crystal; space group; functional; E_f [eV/atom]
N3 Ta1 Ti1 Zr1; #156; PET-OMat-S (machine-learned potential); -1.50
Co1 Ir1 Mo1; #74; PBEsol; 0.02
As1 Ni1 Se1; #71; PBEsol; -0.11
Eu2STe; R-3m; PET-OMat-S (machine-learned potential); -1.91